{"compound": "6-atom indium nucleus on the clean InP(110) surface", "system": "lowest-energy isomer identified, without surface reaction", "method": "DFT-PBEsol", "remark": "the same calculation in r2SCAN+rVV10 missed its lab check; the flat form isn't level", "island binding energy per atom with respect to well-separated adatoms (> 0 if bound) [eV]": 0.41, "binding energy of one atom to the rest of the adsorbed cluster, relative to an isolated adatom (positive if bound) [eV]": 0.67, "cohesive energy per atom of the adsorbed cluster, including its bonding to the surface, vs. free atoms (positive = bound) [eV]": 2.53, "fragmentation energy into adsorbed clusters of 4 and 2 atoms [eV]": 0.84, "fragmentation energy into adsorbed clusters of 3 and 3 atoms [eV]": 0.83}
{"compound": "BN", "space_group": "No. 216", "system": "defect pair of a B-site vacancy and a substitutional S impurity at the N site, charge -1, spin 1/2, about C3v symmetry, nucleus: B with 4 N at 1.55 to 1.57 Å, 6.09 Å from the atom with the most spin, mean of 3 alike", "method": "PBEsol on HSE06 geometries", "isotropic ¹¹B hyperfine coupling constant [MHz]": 1.31, "¹¹B anisotropic hyperfine constant b (A∥ = a + 2b) [MHz]": 0.37, "¹¹B quadrupolar coupling constant C_Q [MHz]": -0.20, "spin density integrated over the atom's Voronoi cell [electrons]": 0.002}
{"compound": "gaseous CoCp(C4H6)", "system": "name: (butadiene)(cyclopentadienyl)cobalt", "method": "B2GP-PLYP-D3(BJ)//ωB97X-D3(BJ)", "remark": "not checked against measurements; the double hybrid and the other functionals disagree; a ground state's spin is unsure; spin-contaminated", "adiabatic EA with rearrangement of the anion [eV]": -0.78}
{"compound": "uncovered (100) face of Si0.5Ge0.5, reconstructed into asymmetric dimers with primitive (2×2) periodicity", "system": "surface Si atom (bonded to Si and 2 Ge, and to N of the adsorbate; 0.4 Å below the adsorbate-free surface's top heavy atom) beside reacted trisilylamine (split into SiH3 (on Ge) and H6NSi2 (on Si)), at a coverage of 0.82/nm²", "method": "r2SCAN+rVV10", "remark": "one random arrangement of the alloy; other products may be lower", "bonded Si–Si distance [Å]": 2.36, "Si-Ge bond length (min) [Å]": 2.42, "maximum Si–Ge bond length [Å]": 2.47, "interatomic distance of the Si-N bond (substrate to adsorbate) [Å]": 1.75}
{"compound": "ZnSe", "system": "substitutional Pb impurity at the Zn site, total spin moment of 0 μB in the +2 charge state and 1 μB in the +1 charge state", "method": "hybrid DFT (HSE06)", "(2+/+) thermodynamic transition level above the valence band edge [eV]": 0.44, "(2+/+) thermodynamic transition level below the conduction band edge [eV]": 1.99}
{"compound": "amorphous Hf0.5Zr0.5O2 on amorphous SiO2", "system": "Hf atom (bonded to 1 H at 1.80 Å and 5 O at 2.04 to 2.27 Å; bonded to the added H; 1.0 Å into the amorphous Hf0.5Zr0.5O2 from the interface) at interstitial H (charge -1; 0.5 Å into the amorphous SiO2 from the interface) in a stack", "method": "PBEsol ΔSCF on HSE06 geometries", "remark": "atoms' shifts narrowly missed their lab check; one small model of the interface; includes a wider rearrangement of the stack; the frozen core made Hf's shifts 21% too large in test molecules", "change in the same atom's Hf 4f binding energy on introducing the defect [eV]": -0.27, "contribution of initial-state effects to the hafnium 4f XPS shift compared with the same atom without the defect [eV]": -0.22, "screening part of the defect-induced Hf 4f core-level shift (same atom, with vs. without the defect) [eV]": -0.05}
{"compound": "uncovered (10-10) surface of hexagonal wurtzite-type ZnO", "system": "ordered monolayer of the phosphonic acid C10H6F17O3P (R-PO(OH)2 → RPO3H* + H*, R = 1H,1H,2H,2H-perfluorodecyl, H* on a surface anion), surface density 2.98 molecules per nm², 1 in each cell", "method": "rev-vdW-DF2", "remark": "not checked against measurements", "monolayer formation energy per molecule from the uncoated substrate and the vapor (negative values favorable) [eV]": -3.97, "ΔE_rxn per unit area (vs uncoated surface + gas, negative if exothermic) [eV/nm²]": -11.8}
{"compound": "gas-phase reaction of RuH2(PF3)3 with CH3OH giving the oxidative-addition product RuH3(CH3O)(PF3)3", "method": "PBE0-D3(BJ)//ωB97X-D3(BJ)", "remark": "the same calculation in ωB97M-V missed its lab check on transition metals' reaction enthalpies; a species has a lower, rearranged form; a species is a high-lying quintet, not what would really form", "enthalpy of reaction at 298 K [kJ mol⁻¹]": 524.6}
{"compound": "In-Ga-O in the amorphous phase (In:Ga at. ratio 2:1)", "system": "H atom (of a hydroxyl; nearest O at 0.968 and 2.29 Å; its O has In at 2.18 Å (which has 5 O), In at 2.18 Å (6 O)) at interstitial H (charge -1; as a hydroxyl; nearest metals In at 2.5 Å, In at 2.6 Å, In at 2.7 Å, Ga at 2.8 Å and Ga at 3.1 Å)", "method": "HSE06 on r2SCAN geometries", "remark": "such values missed their lab check, which had only other elements; a learned potential made the glass; metals trap two of the electrons, and in HSE06 such forms are almost never as stable as charge +1; includes a lasting rearrangement of the glass", "²H C_Q [MHz]": 0.297, "EFG asymmetry parameter η": 0.08}
{"compound": "Ga-Zn-O in the amorphous phase (Ga:Zn at. ratio 2:1)", "system": "Ga atom (bonded to 4 O and 1 H; to 4 O without the defect; 1.76 Å from the defect) at an O vacancy with one H 2.8 Å away (charge -1; as H on metal; the missing O was bonded to 2 Ga and 1 Zn; the metals nearest to the vacant site are Ga at 1.5 Å, Ga at 1.5 Å, Zn at 2.6 Å, Ga at 3.5 Å and Zn at 3.5 Å)", "method": "DFT (r2SCAN)", "remark": "not checked against measurements; a learned potential made the glass; metals trap two of the electrons; without the cell's charged background, about 0.2 eV higher per unit of positive charge; with the core hole its sign may differ", "initial-state Ga 1s core-level binding energy shift relative to the Ga average in the defect-free film [eV]": -0.34, "initial-state contribution to the Ga 1s binding energy shift, referenced to the same atom with no defect present [eV]": -0.55}
{"compound": "Al2SbAs", "space_group": "No. 115", "system": "substitutional Bi impurity at the As site, ordered alloy, chemical potentials referenced to the elemental phases", "method": "hybrid DFT (HSE06)", "remark": "not checked against measurements", "defect formation energy at mid-gap [eV]": 1.20, "most stable charge state with the Fermi level at midgap [e]": 0.00, "defect formation energy of the 0 charge state for E_F at the valence band edge [eV]": 1.20}
{"compound": "hydrogen-terminated silicon (100)-(2×1) with one hydrogen atom at each end of every dimer", "system": "band of the skeletal bend at CH bonded to two C and Hf (mixed with the bend of CH bonded to two C and Hf; the highest in wavenumber of 3 such; 2 modes per cell) at the reacting site after the step Si-H* + Hf(MeCp)2Me(OMe) → Si-Hf(MeCp)2(OMe)* + CH4, cell area 1.2 nm²", "method": "rev-vdW-DF2", "remark": "the product may have lower forms", "intensity-weighted band center in the harmonic approximation [1/cm]": 837}